DFT results

## 3C-silicon carbide, Si-site Co, 3C polytype, charge -1, spin 2, about D2d symmetry, nucleus: Si with 4 C at 1.85 to 1.90 Å, 3.07 Å from the atom with the most spin, mean of 4 alike
DD-PBE0 on HSE06 geometries results
site spin magnetisation (Voronoi-cell integration): 0.024 electrons

## third intermediate in the aqueous cleavage of the Si-O bond of SiF2-O in the ring SiF2O(SiH2O) (a cluster model of strained SiO2) by H3PO4, 3 further explicit waters, etchant at 1 mol/L, associative path; at this point: adduct
ωB97M-V/SMD//B3LYP-D4 results
Wiberg bond index (WBI) for the Si-O bond to the departing group: 0.48
q_IAO(central Si): 1.91 e
IAO charge q(O) of the leaving atom: -0.98 e

## N-decorated V_O near the interface between Al2O3 and Al0.25Ga0.75N(0001), depth 0.8 Å in a-Al2O3 from interface 1 with the Ga face (0001) of Al0.25Ga0.75N
HSE results
remark: one site in one model; this method missed its lab check
+1/0 CTL relative to the Al0.25Ga0.75N VBM: 1.34 eV
0/-1 CTL relative to the Al0.25Ga0.75N VBM: 2.44 eV

## cassiterite (tin dioxide), Ga–N defect pair (Ga_Sn–N_O), charge state -1, total spin 1/2, approximate point group C2v
r²SCAN on HSE06 geometries results
summed spin population Σρ(Ga): -0.01 electrons
summed spin population Σρ(N): 0.93 electrons
summed spin population Σρ(O): 0.09 electrons
summed spin population Σρ(Sn): -0.01 electrons